| crystal | symmetry | method | remark | magnetic moment [μ_B/atom] |
|---|---|---|---|---|
| Ag2ScRuO5 | P21/c | r²SCAN | - | 0.00 |
| Al7C | P-1, No. 2 | r²SCAN | - | 0.00 |
| CuAl2O4 | Imma, No. 74 | r2SCAN+U | - | 0.00 |
| chalcopyrite-type ZnGeP2 | - | r²SCAN | - | 0.00 |
| Mg3HfO5 | P6_3/mmc, No. 194 | r²SCAN | - | 0.00 |
| Be3As4Se | P-4m2, No. 115 | r²SCAN | - | 0.00 |
| Ba2Sr4PbBiON | Pmmm | r2SCAN+rVV10 | - | 0.00 |
| Tb4FeNi3C3 | Ama2, No. 40 | r²SCAN | 4f moments left out | 0.00 |
| Mg2CoB2 | Pbam | r²SCAN | - | 0.00 |
| Ni2SiTe4 | P-3m1, No. 164 | r2SCAN+rVV10 | - | 0.00 |
| HgAl2O4 | P2_1/c, No. 14 | r2SCAN+rVV10 | - | 0.00 |
| Na4InO2F3 | R-3m, No. 166 | r²SCAN | - | 0.00 |
| HoCdMnScO6 | P2_1, No. 4 | r2SCAN+U | 4f moments left out | 0.00 |
| SrNiHf2O6 | Pmn2_1, No. 31 | r2SCAN+U | the magnetic order is undecided | 0.00 |
| FeNiP | P-62m | r²SCAN | - | 0.00 |
| YAl3N4 | Pca2_1, No. 29 | r²SCAN | - | 0.00 |